We ran r2SCAN+rVV10 on rev-vdW-DF2 geometries on an ordered monolayer of the amine C4H11N (R-NH2 → RNH2*, R = butyl) on bare Co(0001) (4.76 molecules per nm², 1 per cell) (remark: not checked against measurements; uncertain by about 0.2 μB) and found that its change in spin moment of the ferromagnetic slab upon adsorption is 0.0 μB per molecule.

We ran PBEsol ΔSCF on HSE06 geometries on a Ga atom (bonded to 3 N at 1.92 to 1.98 Å; 1.8 Å from the defect's centre; 0.8 Å into the GaN from the interface at the Ga face (0001) of GaN) at an N vacancy (charge 0; spin moment 1 μB; 1.4 Å into the GaN from the interface at the Ga face (0001) of GaN) in a stack of GaN/Si3N4 heterostructure formed on the polar surfaces of GaN (remark: atoms' shifts narrowly missed their lab check; one small model of the interface; includes a move of the unpaired electrons, which photoemission may not show) and found that its screening part of ΔBE(Ga 2p) vs. avg. BE inside defect-free GaN is -0.45 eV.